Computed values

When NbNiTi2 (#123) is calculated with r²SCAN, the hyperbolic window width is 0.00 eV and the average imaginary part of the interband relative permittivity (800–2500 nm) is 55.